First-principles data

[DFT (r2SCAN)] Ta3B4 (tantalum boride) (space group Immm, orthorhombic), 600 K (remark: metallic, and in good metals electrons carry most of the heat; by r2SCAN, their part is 76 W/(m K) at 300 K; the lattice part leaves out scattering by electrons, so may be too high): κ_lat (a axis) = 25 W/(m·K), κ_lat (b axis) = 20 W/(m·K), c-axis phonon thermal conductivity k_ph = 16 W/(m·K)
[hybrid DFT (HSE06)] Sr2YBiO6 (space group P21/c): high-frequency dielectric constant = 3.92, refr. index = 1.98, birefringence = 0.010, reflectivity below the band gap = 0.108, electronic dipole polarizability = 17.5 Å³ per formula unit
[hybrid DFT (HSE06)] Te2O5 (ditellurium pentoxide) (space group P21, monoclinic): high-frequency dielectric constant = 4.04, refr. index = 2.01, birefringence = 0.251, reflectivity below the band gap = 0.113, electronic dipole polarizability = 12.0 Å³ per formula unit
[HSE06 + SOC] PtGeS (space group Pca21), electrons: thermopower S with 1e+18 carriers/cm³ at 600 K = -529 μV K⁻¹, thermopower S with 1e+19 carriers/cm³ at 600 K = -335 μV K⁻¹, thermopower S with 1e+20 carriers/cm³ at 600 K = -165 μV K⁻¹, thermopower S with 1e+21 carriers/cm³ at 600 K = -72 μV K⁻¹
[r2SCAN + SOC] Cu2HgGeTe3S (space group Cm, monoclinic), electron carriers (remark: The undoped crystal's own electrons and holes change the coefficient by 10 μV/K or more up to 10¹⁹ per cm³ at 300 K, up to 10¹⁹ at 600 K and up to 10²⁰ at 900 K, and the second set's often at heavier doping and lower temperature too. Those values, of which some even have their sign reversed, hang on the overlap, and on giving electrons and holes the same relaxation time. r2SCAN can close a real gap. HSE06 gives these bands a gap of 0.27 eV): maximum S²σ/τ at room temperature = 2.7 ×10¹⁰ W/(m K² s), maximum S²σ/τ at 600 K = 9.6 ×10¹⁰ W/(m K² s), maximum S²σ/τ at 900 K = 18 ×10¹⁰ W/(m K² s)
[r2SCAN + SOC] LaTiO2N (space group I212121): intrinsic thermopower at 900 K = -154 μV K⁻¹
[DFT (r2SCAN)] Cu3Nb2O8 (space group P-1): pressure coefficient dω/dp of the highest optical phonon = 3.4 cm-1/GPa, Grüneisen parameter of the highest-frequency mode = 0.41, minimum mode Grüneisen parameter γ_min (ω ≥ 50 cm-1) = -0.6, bulk modulus (K) = 98 GPa
[PBEsol + SOC] SrAu2Si2 (space group I4/mmm): a-axis resistivity at room temperature = 20 μΩ-cm, resistivity parallel to c at room temperature = 14 μΩ-cm